First-principles data

1. SrMnN₂ (Cmce, orthorhombic): r²SCAN minimum manganese–nitrogen bond distance d_min 1.79 angstrom, minimum strontium–nitrogen bond distance d_min 2.52 angstrom